[DFT (LDA)] monoclinic (P21/c) HfO2 with Se on 1.56% of the anion sites, stress-free, Hf32O63Se cell (remark: not checked against measurements): calculated band gap (counting any defect levels) = 2.82 eV
[DFT (r2SCAN)] B3-type AlN with cation-site occupancies of 4.17% Li and 4.17% Ta, zero external stress, random alloy modelled by one Al₄₄Li₂Ta₂N₄₈ SQS (remark: the same calculation in HSE06 missed its lab check): calculated band gap (counting any defect levels) = 1.24 eV
[hybrid DFT (HSE06)] cation-anion co-doped m-Hf₀.₅Zr₀.₅O₂ (P21/c), Y on 3.12% of cation sites, F on 1.56% of anion sites, zero external stress, random alloy modelled by one Zr₁₆Hf₁₅YO₆₃F SQS (remark: not checked against measurements): calculated band gap (counting any defect levels) = 5.47 eV
[HSE06 on r2SCAN+rVV10 geometries] wz-AlN containing substitutional C and O at anion-site fractions of 4.17% and 4.17%, respectively, zero stress, Al₄₈C₂N₄₄O₂ supercell, lowest-energy unconstrained polarization switching path found for 48 formula units: calculated band gap (at the transition state) = 4.58 eV